We ran r2SCAN on Ru3Sc3SiSn2 (space group P-62m, No. 189) and found that its field gradient Vzz (Sc) is 0.86 ×10²¹ V/m², its field gradient's asymmetry (Sc) is 0.22, its quadrupole coupling size (Sc) is 4.55 MHz, its highest NQR line (Sc) is 0.971 MHz, its field gradient Vzz (Ru) is 5.30 ×10²¹ V/m² and its field gradient's asymmetry (Ru) is 0.17.